DFT results

CaMg3H4N4 [P2, No. 3] by AM05 => GH 28.14 GPa, Hill-averaged Young's modulus 74.58 GPa, highest Gamma-point phonon wavenumber of the calculated cell 3155 1/cm, Hill-averaged Poisson ratio 0.325, longitudinal acoustic velocity (polycrystalline average) 6.899 km s⁻¹, S-wave velocity of the polycrystalline material 3.513 km s⁻¹
CdGaAlSe3Te [P1, No. 1] by MACE-MPA-0 (machine-learned potential) => GH 18.22 GPa, Hill-averaged Young's modulus 46.25 GPa, Hill-averaged Poisson ratio 0.269, longitudinal acoustic velocity (polycrystalline average) 3.494 km s⁻¹, S-wave velocity of the polycrystalline material 1.963 km s⁻¹, θD from the mean sound velocity 212.2 K
Fr2AsIBr4 [I4mm, No. 107] by PET-MAD-S 1.6 (machine-learned potential) => GH 5.28 GPa, Hill-averaged Young's modulus 13.86 GPa, stiffness matrix element C11 16.25 GPa, stiffness matrix element C12 9.07 GPa, stiffness matrix element C13 10.94 GPa, stiffness matrix element C33 16.35 GPa
RbAg3Se2 [P-3m1] by PET-MAD-S 1.6 (machine-learned potential) => GH 8.72 GPa, Hill-averaged Young's modulus 22.07 GPa, stiffness matrix element C11 32.37 GPa, stiffness matrix element C12 12.74 GPa, stiffness matrix element C13 11.23 GPa, stiffness matrix element C33 15.92 GPa